crystal & symmetry & case & theory & result & experimental value \\
\hline
ullmannite-type IrSbSe & P2_13, No. 198 & - & HSE06 hybrid DFT & calculated lowest direct bandgap 2.07 eV & - \\
Ti2MoAu2(001) surface & I4/mmm, No. 139 & - & r2SCAN meta-GGA & E_surf 1.35 J/m2 & - \\
Mg2MnNi2Cu & Cmcm, No. 63 & - & r2SCAN meta-GGA & bulk modulus K 109 GPa & - \\
Zr4Zn5Al9 & Cmmm, No. 65 & - & r2SCAN meta-GGA & crystal density 5.18 g cm⁻³; atomization energy per atom 3.88 eV/atom; density of states at the Fermi energy 0.276 per eV per atom & - \\
Y4GaTe3(110) surface & P4_122, No. 91 & - & RPBE & Ead of N using RPBE -1.09 eV & - \\
Sr7CrTa4V4O24 & Cmm2, No. 35 & - & HSE06 hybrid DFT & formation energy -2.99 eV/atom & - \\
Sc3HfC3 & I4_132, No. 214 & - & DFT-LDA & formation energy -0.65 eV/atom & - \\
Cs4Ga4TeSe7 & P1 & - & r2SCAN meta-GGA & calculated bandgap energy 2.67 eV & - \\
Pb5Zr4TiO15 & Cm & - & HSE06 hybrid DFT & calculated bandgap energy 4.03 eV & - \\
Pt3PbSn5 & C2/c, No. 15 & H interstitial & r2SCAN meta-GGA & binding energy of a single interstitial H atom -0.81 eV; relaxation volume of one H interstitial 10.8 Å^3; net cell magnetic moment change ΔM for one added H atom 0.00 μB & - \\
Ta2InC & R-3m, No. 166 & - & r2SCAN meta-GGA & bulk modulus K 180 GPa & - \\
beta-NaGaO2(110) surface & - & - & r2SCAN meta-GGA & E_surf 1.13 J/m2 & - \\
MnTe2 & P-3m1, No. 164 & - & r²SCAN+rVV10 & formation energy -0.41 eV/atom & MnTe2 (Pa-3): formation enthalpy = -30 kcal/mol (298 K) \\
B11 TiAg & P4/nmm, No. 129 & - & r2SCAN meta-GGA & net spin moment 0.00 Bohr magnetons per atom & - \\
Nb3WIr2Pt6(100) surface & Amm2, No. 38 & - & r2SCAN meta-GGA & E_surf 2.31 J/m2 & - \\
K2VSbSe2S3 & P2_1/m, No. 11 & - & r²SCAN+rVV10 & formation energy -0.98 eV/atom & - \\